formula & space group & system & functional & elastic shear modulus [GPa] & modulus of elasticity [GPa] \\
\hline
Ag$_{3}$PSe$_{4}$ & Pmn2$_{1}$, #31 & - & r²SCAN & 13 & 34 \\
rock-salt GeSe & - & - & r²SCAN & 50 & 118 \\
RhPt5 & C2/m & no spin & r²SCAN & 71.7 & 198 \\
YPtCu & Cmcm & - & r²SCAN & 39 & 105 \\